Computed values

According to transition-state theory on r²SCAN+rVV10, HfCl4 adsorbed on a full inhibitor layer of trimethoxy(propyl)silane (bound by Si(nPr)(OMe)3 + H* → SiC5H13O2* + CH4O; 2.8 per nm²) on a-SiO<sub>2</sub> (4.1 OH/nm²) (A = 1.45 nm² per cell) (remark: not checked against measurements; one patch of a glass that a learned potential made; the slab has a lower form; with estimated vibrations) has an activation energy of non-dissociative desorption at 250 °C (Arrhenius) of 0.96 eV, a lg(A/s⁻¹) for desorption of the undissociated molecule, T = 250 °C of 19.0, a lg(k<sub>des</sub>/s⁻¹), molecular desorption, T = 150 °C of 7.6, a lg(k<sub>des</sub>/s⁻¹), molecular desorption, T = 250 °C of 9.8 and a lg(k<sub>des</sub>/s⁻¹), molecular desorption, T = 350 °C of 11.3.
According to transition-state theory on optB88-vdW//r²SCAN+rVV10, MoCl5 adsorbed on OH- and NH-terminated β-Si<sub>3</sub>N<sub>4</sub>(0001) (6.0 OH/nm², 6.0 NH/nm²) (A = 1.50 nm² per cell) (remark: not checked against measurements; includes a surface proton's move; the slab has a lower form) has an activation energy of non-dissociative desorption at 250 °C (Arrhenius) of 1.54 eV, a lg(k<sub>des</sub>/s⁻¹), molecular desorption, T = 150 °C of -0.5, a lg(k<sub>des</sub>/s⁻¹), molecular desorption, T = 250 °C of 3.1, a lg(k<sub>des</sub>/s⁻¹), molecular desorption, T = 350 °C of 5.4 and a lg(k<sub>des</sub>/s⁻¹), molecular desorption, T = 450 °C of 7.1.